Formula & Symmetry & System & Theory & Remark & Density of states within about 0.4 eV of the Fermi level [states/eV per atom] \\
\hline
BaZrAg$_{2}$Sb$_{4}$ & P4mm, no. 99 & Hf$_{\mathrm{Zr}}$, 1 of 4 replaced & DFT (LDA) & doubtful & 0.367 \\